Simulation summary

Task: estimate the optB88-vdW//rev-vdW-DF2 result for CH2CO adsorbed on Mo(110) (remark: the same calculation in rev-vdW-DF2 missed its lab check on binding energies).
Answer: harmonic Gibbs free energy of adsorption at 10 Pa and 200 °C -1.44 eV, harmonic Gibbs free energy of adsorption at 10 Pa and 300 °C -1.16 eV and harmonic Gibbs free energy of adsorption at 10 Pa and 400 °C -0.89 eV